DFT results

Ge₂Si₃ (space group Imm2, orthorhombic); DFT-LDA; computed band-gap energy: 0.36 eV
Nb4AsP3 (space group Cc), Cc order with 50% unlike pairs; DFT (r2SCAN); computed band-gap energy: 0.00 eV
Sn₂TiS₂Se₄ (space group P3m1, trigonal), -1% uniaxial strain parallel to [11-20]; HSEsol (remark: doubtful: the step to a band edge, which was taken from another method's bands, may not hold here); computed band-gap energy: 0.39 eV
beta-tritin tetranitride; HSE06@PBE; computed band-gap energy: 1.31 eV; vs experiment: Sn3N4 (γ, spinel, Fd-3m): band gap 1.6 eV (direct, approximate)
AuInAg₆ (space group P4/mmm, tetragonal); DFT (PBE); computed band-gap energy: 0.00 eV
HfGe2Si3N8 (space group C2), -1% biaxial strain in the (001) plane; HSE06@PBE; computed band-gap energy: 3.34 eV
LaYCl₆ (space group P-6, hexagonal); HSE03; computed band-gap energy: 5.29 eV
NbTaAl₂O₈ (space group P2, monoclinic); PBE0@PBE; computed band-gap energy: 6.00 eV
CdPbS₂ (space group P-6m2, hexagonal), with the lattice vectors of PbZnS₂; hybrid DFT (HSE06); computed band-gap energy: 0.00 eV
MnCdO₂ (space group R-3m, rhombohedral), -2.4% isotropic strain within the (0001) plane; AM05; computed band-gap energy: 0.00 eV
Si₅GeN₈ (space group Cc, monoclinic), +2% isotropic strain within the (001) plane; HSE06@PBE; computed band-gap energy: 5.35 eV
WTa3O8 (space group Pmmm), +0.8% uniaxial strain along [100]; LAK; computed band-gap energy: 0.00 eV
SnSi₅ (space group Imm2, orthorhombic), under an applied pressure of 0.5 GPa; GW (G0W0 from PBE); computed band-gap energy: 0.79 eV
AuCsC₂N₂ (space group R-3, rhombohedral); DFT (PBE); computed band-gap energy: 3.76 eV
cubic zirconium oxide (space group Fm-3m, cubic); HSE06@PBE; computed band-gap energy: 5.42 eV; vs experiment: band gap 5.8 eV (cubic fluorite, indirect)
rubidium graphite (space group P6/mmm, hexagonal), +1.5% isotropic strain within the (0001) plane; DFT (PBEsol); computed band-gap energy: 0.00 eV; vs experiment: unstrained RbC8 (Fddd): band gap 0 eV (a metal, no gap)
hydrogen chloride (space group I4mm, tetragonal), under an applied pressure of 1 GPa; GW (G0W0 from LDA); computed band-gap energy: 8.39 eV
NbTi₂N₃ (space group Immm, orthorhombic); WC; computed band-gap energy: 0.00 eV
Ag2H2OTe (space group Pm); hybrid DFT (HSE06) (remark: doubtful: the step to a band edge, which was taken from another method's bands, may not hold here); computed band-gap energy: 0.84 eV
ZrWSn2Se4S4 (space group C2/m), +1.5% biaxial strain in the (100) plane, other dimensions held; DFT-LDA; computed band-gap energy: 0.00 eV
ferroelectric orthorhombic hafnium dioxide, -1% uniaxial strain parallel to [100]; WC; computed band-gap energy: 4.35 eV; vs experiment: unstrained HfO2 (monoclinic, P21/c): band gap 5.7 eV
Ti₂ZrBa₃O₉ (space group Pmm2, orthorhombic); PW91; computed band-gap energy: 2.15 eV
B₂NAs (space group R3m, rhombohedral); GFN1-xTB (tight binding) (remark: doubtful: so small a gap may close between the k-points); computed band-gap energy: 0.08 eV
Mg4As2Se (space group P4/mmm); SCAN; computed band-gap energy: 0.00 eV